DFT (PBEsol) run on Hf2GaBi3 in P-4m2, -1.5% biaxial strain in the (001) plane (remark: without LO-TO splitting) finished: top zone-centre optical mode = 188 cm-1
hybrid DFT (HSE06) run on KTaF6 in Fm-3m finished: theoretical electronic band gap = 8.69 eV
r2SCAN+rVV10 run on Ge2STe in R3m, at 2 GPa finished: cell parameter a = 3.949 Å, lattice parameter c = 20.05 Å, ρ = 5.612 g/cc, average nearest-neighbor distance = 2.666 Å
DFT (r2SCAN) run on Ag3SeF in R3, on the lattice of Ag3SF (remark: without LO-TO splitting) finished: top zone-centre optical mode = 299 cm-1
GFN1-xTB (tight binding) run on In5P3As2 in Imm2 finished: lowest zone-center optical phonon frequency (negative if imaginary) = 21.86 cm-1
r2SCAN+D3(BJ) run on ZnIn2GeO6 in R3 finished: theoretical smallest valence-to-conduction band gap at the same k-point = 2.335 eV
DFT (LDA) run on Li2SrSiO4 in I-42m finished: mean atomic volume = 10.7 Å³/atom
EV93 run on Sr2Mn2OTe2F2 in I4/mmm, -1.5% uniaxial strain along [110], other dimensions held finished: theoretical smallest valence-to-conduction band gap at the same k-point = 0.724 eV
DFT (PBEsol) run on Al2SnSe in I-42d, +3% biaxial strain in the (110) plane finished: lowest zone-center optical phonon frequency (negative if imaginary) = 64.62 cm-1
DFT (PBEsol) run on LaCu2Zn3 in P6/mmm finished: bulk modulus B = 97 GPa
SevenNet-0 (machine-learned potential) run on Ba4O3F in Pm-3m finished: polycrystalline longitudinal sound velocity = 4.042 km s⁻¹, transverse acoustic velocity v_T in polycrystalline form = 2.158 km s⁻¹, θ_D from the mean sound velocity = 253.1 K
SevenNet-l3i5 (machine-learned potential) run on Ca2ZnAuN in P4/mmm (remark: without LO-TO splitting) finished: top zone-centre optical mode = 524 cm-1
DFT (r2SCAN) run on CsVN2 in Fd-3m finished: cell parameter a = 8.317 Å, ρ = 4.892 g/cc, average nearest-neighbor distance = 2.213 Å
r2SCAN+rVV10 run on TaIrRhNi in Pmmm, on the lattice of HfIrRhNi finished: density of states N(E) averaged over approximately E_F ± 0.2 eV = 0.426 states/eV per atom, mean Fermi velocity ⟨v_F⟩ = 3.947 10⁵ m/s, spin polarization near the Fermi level = -38.91 %, largest local spin magnetic moment μ_spin = 0.467 μB
hybrid DFT (HSE06) run on SnGe2S6 in C2/c, on the lattice of SnGe2Se6 finished: theoretical smallest valence-to-conduction band gap at the same k-point = 2.677 eV
HSE12s run on CaInSeS in R3m, on the lattice of CaYSeS finished: theoretical electronic band gap = 0.00 eV
PET-OMat-S (machine-learned potential) run on Rh2In2Sn in P-3m1 finished: lowest zone-center optical phonon frequency (negative if imaginary) = 100.1 cm-1
hybrid DFT (HSE06) run on CaV2O6 in C2/m finished: theoretical electronic band gap = 4.44 eV
DFT (r2SCAN) run on Cd3HgS2Se2 in P3m1 finished: mean atomic volume = 27.3 Å³/atom
v2-sregTM run on HgMg3Te4 in Amm2, +1% uniaxial strain along [001] finished: theoretical electronic band gap = 1.21 eV
DFT (r2SCAN) run on Mn5Hg3S8 in P3m1 (remark: not the ground state) finished: ρ = 4.965 g/cc, average nearest-neighbor distance = 2.463 Å, cell parameter a = 4.075 Å, lattice parameter c = 26.35 Å, mean distance d_avg of the 4 nearest atoms from the Mn site = 2.453 Å
DFT (LDA) run on MgBeC4 in Cmmm (remark: doubtful: the cell and its end members may not have kept one structure) finished: formation energy referenced to the P42/mnm phases of MgC2 and BeC2 = 7.895 meV per atom
DFT (PBEsol) run on Au2AgZn in P4/mmm finished: density of states N(E) averaged over approximately E_F ± 0.2 eV = 0.275 states/eV per atom, mean Fermi velocity ⟨v_F⟩ = 10.91 10⁵ m/s, VRH shear modulus G = 25.07 GPa, Young's modulus (Voigt–Reuss–Hill average) = 71.09 GPa, C11 = 162.7 GPa, C12 = 127.3 GPa
M06-2X run on hexagonal LiIO3, -0.8% biaxial strain in the (0001) plane finished: theoretical smallest valence-to-conduction band gap at the same k-point = 8.428 eV